{"compound": "non-crystalline In–Ga–Zn oxide with [In]:[Ga]:[Zn] = 1:3:6", "system": "O atom (of a hydroxyl; neighbours Ga at 1.89 Å (which has 4 O), Zn at 2.00 Å (4 O); H at 0.969 Å; 0.97 Å from the defect) at interstitial H (charge +1; as a hydroxyl; nearest metals Ga at 2.4 Å, Zn at 2.4 Å, Ga at 2.6 Å, In at 2.9 Å and Ga at 3.1 Å), 1 eV broadening applied, energy calibrant: measured ZnO peak", "method": "r2SCAN with a full core hole", "remark": "such values missed their lab check; a learned potential made the glass", "O K-edge XANES onset energy at σ = 0.25 Mb [eV]": 533.91, "O K-edge XAS intensity-weighted average energy (IWAE, 528–548 eV) [eV]": 539.41, "1st peak energy in O K-XANES (of 2 peaks) [eV]": 536.4, "E_peak (O K-edge XAS, 2nd of 2 peaks) [eV]": 539.4}
{"compound": "amorphous oxide of In and Ga in the atomic ratio 1:1", "system": "O atom (neighbours Ga at 1.84 Å (which has 4 O), Ga at 1.88 Å (5 O), In at 2.24 Å (5 O); 3.86 Å from the defect) at an O vacancy (charge +2; the missing O was bonded to 2 In and 1 Ga; nearest metals In at 2.1 Å, In at 2.7 Å, Ga at 3.0 Å, Ga at 3.1 Å and Ga at 3.2 Å), 1 eV broadening applied, energy calibrant: measured ZnO peak", "method": "r2SCAN with a full core hole", "remark": "such values missed their lab check; a learned potential made the glass; includes a lasting rearrangement of the glass", "O K-edge XANES onset energy at σ = 0.25 Mb [eV]": 532.24, "O K-edge XAS intensity-weighted average energy (IWAE, 528–548 eV) [eV]": 538.77, "1st peak energy in O K-XANES (of 3 peaks) [eV]": 534.8, "E_peak (O K-edge XAS, 2nd of 3 peaks) [eV]": 538.2, "O K-edge XANES peak position (peak 3 of 3) [eV]": 544.2}
{"compound": "amorphous InGaZnO4 (cooled at 270 K/ps)", "system": "mean spectrum of 8 random O atoms, defect-free, quenched sample 4, 1 eV broadening, energy scale calibrated to ZnO's measured peak", "method": "r2SCAN with half a core hole", "remark": "such values missed their lab check; a learned potential made the glass", "O K-edge XANES onset energy at σ = 0.25 Mb [eV]": 531.66, "O K-edge XAS intensity-weighted average energy (IWAE, 528–548 eV) [eV]": 538.70, "1st peak energy in O K-XANES (of 2 peaks) [eV]": 535.5, "E_peak (O K-edge XAS, 2nd of 2 peaks) [eV]": 539.1}
{"compound": "non-crystalline In–Ga–Zn oxide with [In]:[Ga]:[Zn] = 3:1:1", "system": "O atom (neighbours Ga at 1.90 Å (which has 4 O), In at 2.22 Å (6 O), In at 2.32 Å (6 O)), defect-free, melt-quenched sample 4, broadened by 1 eV, energy scale aligned to the experimental peak of ZnO", "method": "r2SCAN with a full core hole", "remark": "such values missed their lab check; a learned potential made the glass", "O K-edge XANES onset energy at σ = 0.25 Mb [eV]": 531.59, "O K-edge XAS intensity-weighted average energy (IWAE, 528–548 eV) [eV]": 538.10, "1st peak energy in O K-XANES (of 3 peaks) [eV]": 533.5, "E_peak (O K-edge XAS, 2nd of 3 peaks) [eV]": 537.2, "O K-edge XANES peak position (peak 3 of 3) [eV]": 543.5}
{"compound": "amorphous Ga2O3", "system": "O atom (neighbours Ga at 1.82 Å (which has 4 O), Ga at 1.88 Å (5 O), Ga at 1.97 Å (6 O)), defect-free, quenched sample 2, 1 eV broadening, energy scale calibrated to ZnO's measured peak", "method": "r2SCAN with a full core hole", "remark": "such values missed their lab check; a learned potential made the glass", "O K-edge XANES onset energy at σ = 0.25 Mb [eV]": 532.80, "O K-edge XAS intensity-weighted average energy (IWAE, 528–548 eV) [eV]": 538.83, "1st peak energy in O K-XANES (of 2 peaks) [eV]": 534.8, "E_peak (O K-edge XAS, 2nd of 2 peaks) [eV]": 539.1}
{"compound": "non-crystalline In–Ga–Zn oxide with [In]:[Ga]:[Zn] = 5:1:3", "system": "O atom (neighbours Ga at 1.85 Å (which has 4 O), In at 2.06 Å (4 O), In at 2.14 Å (5 O); 2.52 Å from the defect) at an O vacancy (charge 0; the missing O was bonded to 4 In; nearest metals In at 1.8 Å, In at 2.2 Å, In at 2.3 Å, In at 2.5 Å and In at 3.7 Å), 1 eV broadening applied, energy calibrant: measured ZnO peak", "method": "r2SCAN with half a core hole", "remark": "such values missed their lab check; a learned potential made the glass", "O K-edge XANES onset energy at σ = 0.25 Mb [eV]": 531.05, "O K-edge XAS intensity-weighted average energy (IWAE, 528–548 eV) [eV]": 538.56, "1st peak energy in O K-XANES (of 4 peaks) [eV]": 534.1, "E_peak (O K-edge XAS, 2nd of 4 peaks) [eV]": 537.8, "O K-edge XANES peak position (peak 3 of 4) [eV]": 539.4, "O K-edge XAS peak position (4th of 4 peaks) [eV]": 541.4}
{"compound": "amorphous In-Ga-Zn oxide (In:Ga:Zn = 1:1:4)", "system": "O atom (of a hydroxyl; neighbours Zn at 1.98 Å (which has 4 O), In at 2.06 Å (5 O); H at 0.985 Å; 0.99 Å from the defect) at interstitial H (charge +1; as a hydroxyl; nearest metals Zn at 2.3 Å, Ga at 2.5 Å, Zn at 2.5 Å, In at 2.6 Å and Zn at 2.9 Å), 1 eV broadening, energy scale calibrated to ZnO's measured peak", "method": "r2SCAN with half a core hole", "remark": "such values missed their lab check; a learned potential made the glass; includes a lasting rearrangement of the glass", "O K-edge XANES onset energy at σ = 0.25 Mb [eV]": 532.80, "O K-edge XAS intensity-weighted average energy (IWAE, 528–548 eV) [eV]": 540.06, "1st peak energy in O K-XANES (of 2 peaks) [eV]": 535.2, "E_peak (O K-edge XAS, 2nd of 2 peaks) [eV]": 540.4}
{"compound": "non-crystalline In–Ga–Zn oxide with [In]:[Ga]:[Zn] = 10:1:1", "system": "O atom (neighbours Zn at 2.04 Å (which has 5 O), In at 2.08 Å (5 O), In at 2.09 Å (6 O)), no defects, quench no. 3, restructured to lower energy, spectral broadening 1 eV, energy calibration based on the experimental peak position of ZnO", "method": "r2SCAN with half a core hole", "remark": "such values missed their lab check; a learned potential made the glass", "O K-edge XANES onset energy at σ = 0.25 Mb [eV]": 530.74, "O K-edge XAS intensity-weighted average energy (IWAE, 528–548 eV) [eV]": 538.35, "1st peak energy in O K-XANES (of 4 peaks) [eV]": 532.4, "E_peak (O K-edge XAS, 2nd of 4 peaks) [eV]": 535.9, "O K-edge XANES peak position (peak 3 of 4) [eV]": 538.7, "O K-edge XAS peak position (4th of 4 peaks) [eV]": 541.0}
{"compound": "non-crystalline In–Ga–Zn oxide with [In]:[Ga]:[Zn] = 3:1:2", "system": "O atom (neighbours Ga at 1.81 Å (which has 4 O), Zn at 1.87 Å (4 O), In at 2.27 Å (6 O)), no defects, quench no. 3, restructured to lower energy, spectral broadening 1 eV, energy calibration based on the experimental peak position of ZnO", "method": "LAK with a full core hole on r2SCAN geometries", "remark": "such values missed their lab check; a learned potential made the glass", "O K-edge XANES onset energy at σ = 0.25 Mb [eV]": 531.73, "O K-edge XAS intensity-weighted average energy (IWAE, 528–548 eV) [eV]": 538.81, "1st peak energy in O K-XANES (of 2 peaks) [eV]": 533.5, "E_peak (O K-edge XAS, 2nd of 2 peaks) [eV]": 544.0}
{"compound": "amorphous oxide of In and Zn in the atomic ratio 1:3", "system": "O atom (neighbours In at 2.13 Å (which has 6 O), In at 2.15 Å (6 O), In at 2.16 Å (6 O), Zn at 2.28 Å (3 O); 3.62 Å from the defect) at an O vacancy (charge 0; the missing O was bonded to 1 In and 3 Zn; nearest metals Zn at 1.7 Å, Zn at 1.9 Å, In at 2.2 Å, Zn at 2.4 Å and Zn at 3.1 Å), 1 eV broadening applied, energy calibrant: measured ZnO peak", "method": "r2SCAN with a full core hole", "remark": "such values missed their lab check; a learned potential made the glass; it may ionize in a larger cell", "O K-edge XANES onset energy at σ = 0.25 Mb [eV]": 531.54, "O K-edge XAS intensity-weighted average energy (IWAE, 528–548 eV) [eV]": 538.17, "1st peak energy in O K-XANES (of 3 peaks) [eV]": 533.9, "E_peak (O K-edge XAS, 2nd of 3 peaks) [eV]": 538.1, "O K-edge XANES peak position (peak 3 of 3) [eV]": 545.3}
{"compound": "non-crystalline In–Ga–Zn oxide with [In]:[Ga]:[Zn] = 4:1:1", "system": "O atom (neighbours Ga at 1.82 Å (which has 4 O), In at 2.11 Å (6 O), In at 2.34 Å (6 O)), defect-free, melt-quenched sample 3, broadened by 1 eV, energy scale aligned to the experimental peak of ZnO", "method": "r2SCAN with half a core hole", "remark": "such values missed their lab check; a learned potential made the glass", "O K-edge XANES onset energy at σ = 0.25 Mb [eV]": 531.31, "O K-edge XAS intensity-weighted average energy (IWAE, 528–548 eV) [eV]": 538.52, "1st peak energy in O K-XANES (of 3 peaks) [eV]": 533.4, "E_peak (O K-edge XAS, 2nd of 3 peaks) [eV]": 537.8, "O K-edge XANES peak position (peak 3 of 3) [eV]": 546.1}
{"compound": "non-crystalline In–Ga–Zn oxide with [In]:[Ga]:[Zn] = 4:2:3", "system": "O atom (neighbours In at 2.12 Å (which has 5 O), In at 2.16 Å (6 O), In at 2.25 Å (6 O), In at 2.37 Å (6 O)), defect-free, melt-quenched sample 1, broadened by 1 eV, energy scale aligned to the experimental peak of ZnO", "method": "r2SCAN with a full core hole", "remark": "such values missed their lab check; a learned potential made the glass", "O K-edge XANES onset energy at σ = 0.25 Mb [eV]": 531.47, "O K-edge XAS intensity-weighted average energy (IWAE, 528–548 eV) [eV]": 538.30, "1st peak energy in O K-XANES (of 2 peaks) [eV]": 532.9, "E_peak (O K-edge XAS, 2nd of 2 peaks) [eV]": 538.9}
{"compound": "non-crystalline In–Ga–Zn oxide with [In]:[Ga]:[Zn] = 1:2:1", "system": "O atom (neighbours Zn at 1.89 Å (which has 4 O), Ga at 1.90 Å (5 O), In at 2.26 Å (6 O), In at 2.29 Å (6 O)), no defects, quench no. 2, restructured to lower energy, spectral broadening 1 eV, energy calibration based on the experimental peak position of ZnO", "method": "r2SCAN with half a core hole", "remark": "such values missed their lab check; a learned potential made the glass", "O K-edge XANES onset energy at σ = 0.25 Mb [eV]": 532.04, "O K-edge XAS intensity-weighted average energy (IWAE, 528–548 eV) [eV]": 539.01, "1st peak energy in O K-XANES (of 5 peaks) [eV]": 535.4, "E_peak (O K-edge XAS, 2nd of 5 peaks) [eV]": 537.2, "O K-edge XANES peak position (peak 3 of 5) [eV]": 539.3, "O K-edge XAS peak position (4th of 5 peaks) [eV]": 541.4}
{"compound": "amorphous In-Ga-Zn oxide (In:Ga:Zn = 1:1:2)", "system": "O atom (neighbours Zn at 1.94 Å (which has 3 O), Zn at 1.96 Å (4 O), Zn at 2.11 Å (4 O), Zn at 2.26 Å (4 O); 2.72 Å from the defect) at an O vacancy (charge 0; the missing O was bonded to 1 In, 1 Ga and 2 Zn; nearest metals Ga at 1.7 Å, Zn at 1.7 Å, In at 1.8 Å, Zn at 2.3 Å and In at 3.4 Å), 1 eV broadening, energy scale calibrated to ZnO's measured peak", "method": "r2SCAN with half a core hole", "remark": "such values missed their lab check; a learned potential made the glass", "O K-edge XANES onset energy at σ = 0.25 Mb [eV]": 531.72, "O K-edge XAS intensity-weighted average energy (IWAE, 528–548 eV) [eV]": 538.30, "1st peak energy in O K-XANES (of 3 peaks) [eV]": 535.2, "E_peak (O K-edge XAS, 2nd of 3 peaks) [eV]": 537.3, "O K-edge XANES peak position (peak 3 of 3) [eV]": 542.7}
{"compound": "non-crystalline In–Ga–Zn oxide with [In]:[Ga]:[Zn] = 2:1:1", "system": "O atom (neighbours Ga at 1.84 Å (which has 4 O), Zn at 2.01 Å (4 O), In at 2.10 Å (5 O); 2.46 Å from the defect) at an O vacancy (charge +2; the missing O was bonded to 2 In and 1 Zn; nearest metals In at 2.2 Å, Zn at 2.4 Å, In at 2.4 Å, In at 3.1 Å and Zn at 3.2 Å), 1 eV broadening applied, energy calibrant: measured ZnO peak", "method": "r2SCAN with half a core hole", "remark": "such values missed their lab check; a learned potential made the glass", "O K-edge XANES onset energy at σ = 0.25 Mb [eV]": 531.46, "O K-edge XAS intensity-weighted average energy (IWAE, 528–548 eV) [eV]": 538.46, "1st peak energy in O K-XANES (of 3 peaks) [eV]": 535.1, "E_peak (O K-edge XAS, 2nd of 3 peaks) [eV]": 539.9, "O K-edge XANES peak position (peak 3 of 3) [eV]": 543.2}
{"compound": "amorphous oxide of In and Ga in the atomic ratio 3:1", "system": "O atom (neighbours Ga at 1.83 Å (which has 4 O), In at 2.11 Å (5 O), In at 2.19 Å (6 O)), defect-free, melt-quenched sample 1, broadened by 1 eV, energy scale aligned to the experimental peak of ZnO", "method": "LAK with a full core hole on r2SCAN geometries", "remark": "such values missed their lab check; a learned potential made the glass", "O K-edge XANES onset energy at σ = 0.25 Mb [eV]": 532.01, "O K-edge XAS intensity-weighted average energy (IWAE, 528–548 eV) [eV]": 538.30, "1st peak energy in O K-XANES (of 2 peaks) [eV]": 533.6, "E_peak (O K-edge XAS, 2nd of 2 peaks) [eV]": 539.0}